First-principles data

[r²SCAN] BaCaMnTe3 (Cmcm): average spin moment per Mn atom including induced moments = 4.92 μ_B
[r²SCAN] lutetium calcium oxyborate (Cm): bulk elastic modulus = 112 GPa